Calculated properties

At the scalar-relativistic CCSD(T) level, an isolated pair of neutral N and In atoms (lowest electronic state found, spin-unrestricted) (remark: unlike r2SCAN's) shows a twice the total spin projection (2S_z) at 1.6 Å of 0.00.